Simulation summary

At the MACE-MPA-0+D3(BJ) (machine-learned potential) level, InAl2As3 (Cm) (Cm order) shows a bulk modulus B0 of 76 GPa.
According to r²SCAN, Rh₃Ni₃Ru₂Al₈ (#123) has a bulk modulus B0 of 202 GPa.
According to vdW-DF2, Ca₂InBi₅ (#139) has a bulk modulus B0 of 33 GPa.
According to PBEsol, cubic perovskite sodium tantalate has a bulk modulus B0 of 208 GPa.
At the r²SCAN level, YPdP (#187) shows a bulk modulus B0 of 124 GPa.
At the PBEsol level, Ta₃MoN₂ (#164) (25% unlike-species pairs, P3̄m1 ordering) shows a bulk modulus B0 of 286 GPa.
At the MACE-MPA-0 (machine-learned potential) level, Cr₈Ta (#139) shows a bulk modulus B0 of 226 GPa.
According to PBEsol, Ca2Rh (I4/mmm) has a bulk modulus B0 of 33 GPa.
According to PBEsol, CaCu₂Al (#166) has a bulk modulus B0 of 61 GPa.
At the PBEsol level, Mg₂TaSe₃ (#164) shows a bulk modulus B0 of 83 GPa.
According to PBEsol, VMoCo₈ (#83) has a bulk modulus B0 of 233 GPa.
According to r²SCAN, Hf₅Mo₄ (#164) has a bulk modulus B0 of 148 GPa.